DFT results

Compound  Symmetry  Theory  Result
orthorhombic NaNi2CoF8  Cmmm  r²SCAN+U  me* (DOS) 5.3 m_e; effective density of states at the conduction band edge at room temperature 3e+20 cm⁻³; energy difference from the first conduction band to the next with the same spin 0.23 eV; mh* 22 m_e; valence band DOS mass 15 m_e; effective density of states for holes at room temperature 1.5e+21 cm⁻³
Rb2Al2O(BO3)2  P21/c  r²SCAN  me* (DOS) 0.50 m_e; effective density of states at the conduction band edge at room temperature 8.9e+18 cm⁻³; gap to the next-higher conduction band 1.04 eV; mh* 41 m_e; valence band DOS mass 18 m_e; effective density of states for holes at room temperature 1.9e+21 cm⁻³
monoclinic Bi2Hg3S2Cl8  C2/m  r²SCAN+rVV10  me* (DOS) 1.8 m_e; effective density of states at the conduction band edge at room temperature 6e+19 cm⁻³; gap to the next-higher conduction band 0.14 eV; mh* 2.3 m_e; valence band DOS mass 6.0 m_e; effective density of states for holes at room temperature 3.6e+20 cm⁻³
triclinic C3H10BaNO9P3  P-1  r²SCAN+rVV10  me* (DOS) 2.1 m_e; effective density of states at the conduction band edge at room temperature 7.6e+19 cm⁻³; gap to the next-higher conduction band 0.23 eV; mh* 22 m_e; valence band DOS mass 14 m_e; effective density of states for holes at room temperature 1.3e+21 cm⁻³